First-principles data

With DFT-PBEsol, we obtain for Ra2MgSeO6 in Fm-3m (remark: without LO-TO splitting) a top optical phonon of 617 cm-1.
With PET-MAD-S 1.6+D3(BJ) (machine-learned potential), we obtain for NaCuS in F-43m (remark: without LO-TO splitting) a top optical phonon of 309 cm-1.
Calculations on Pb3HgS2Te2 in P3m1 with DFT-r2SCAN (remark: without LO-TO splitting) yield a top optical phonon of 224 cm-1.
With DFT-PBEsol, we obtain for Pb3SnS4 in R-3m (remark: without LO-TO splitting) a top optical phonon of 233 cm-1.
Calculations on Sc2AuIn in P4/mmm with SG4 (remark: without LO-TO splitting) yield a top optical phonon of 233 cm-1.
With DFT-r2SCAN, we obtain for Ge5Si3 in Cm (-2% biaxial strain in the (010) plane) (remark: without LO-TO splitting) a top optical phonon of 429 cm-1.
With HSE12, we obtain for Ag2CdSiSSe3 in Cm (+2% biaxial strain in the (001) plane, other dimensions held) (remark: without LO-TO splitting) a top optical phonon of 469 cm-1.
Calculations on CsRbK2MgAs2 in R3m with DFT-PBEsol (remark: without LO-TO splitting) yield a top optical phonon of 403 cm-1.
With DFT-r2SCAN, we obtain for Au2SnS2Se in Cmc21 (remark: without LO-TO splitting) a top optical phonon of 374 cm-1.
With DFT-HSE06, we obtain for SrCaBr2 in R-3m (+3% uniaxial strain along [1-100], other dimensions held) (remark: without LO-TO splitting) a top optical phonon of 145 cm-1.
With SevenNet-0 (machine-learned potential), we obtain for YSc3Zn4 in P4/mmm (remark: without LO-TO splitting) a top optical phonon of 173 cm-1.
With r²SCAN+D3(BJ)-ATM, we obtain for TiSnO4 in I41md (remark: without LO-TO splitting) a top optical phonon of 787 cm-1.
Calculations on InGa3SbAs3 in Amm2 (at 0.5 GPa) with DFT-PBEsol (remark: without LO-TO splitting) yield a top optical phonon of 252 cm-1.
With PET-OMat-S (machine-learned potential), we obtain for BeZn4S3Te2 in R3m (remark: without LO-TO splitting) a top optical phonon of 492 cm-1.
Calculations on Bi2O2Te in I4/mmm with SevenNet-0 (machine-learned potential) (remark: without LO-TO splitting) yield a top optical phonon of 309 cm-1.
Calculations on BaSrCaFeS6 in F-43m with DFT-PBEsol (remark: without LO-TO splitting) yield a top optical phonon of 400 cm-1.